G0W0 with the Bethe-Salpeter equation (from r2SCAN) predicts that ScHBr<sub>2</sub> (P6<sub>3</sub>/mmc) (remark: estimated for the indirect exciton, with the direct one at 4.03 eV) has a calculated G0W0+BSE optical gap of 3.85 eV.